Ti2NbZn (Cmmm) by hybrid DFT (HSE06) => calculated band gap 0.00 eV
tetragonal RhPt2Mo4Nb (P-4m2, no. 115) by vdW-DF-cx => calculated band gap 0.00 eV